Computed values

Within r2SCAN+rVV10, Bi2GeS5 (Cmc21) is found to have an energy of formation of -0.29 eV/atom.
Co2VO5 (Pnnm) was studied in r2SCAN+U, where its largest atomic moment equals 2.41 μB, its magnetisation equals 0.57 T and its lead of parallel spins over the best other order equals 1 meV per magnetic atom.